Calculated properties

When La replacing C (LaC) in 4H-silicon carbide (4H, h-site C, charge +2, 1 unpaired electron, La off-site, no free-carrier scattering, 1×10²⁰ cm⁻³, direction-averaged) is calculated with PBEsol (partly with r²SCAN force constants) + T-matrix and Boltzmann transport (remark: the same calculation in r2SCAN missed its lab check on dopants that give free carriers; the defect's scattering is probably a little low; leaves out scattering by the defect's spin or reorientation; from a small supercell, whose images affect the defect strongly; sensitive to a small gap between the defect's levels), the phonon thermal conductivity at room temperature with defect-induced force-constant changes but no mass difference is 147 W/(m·K).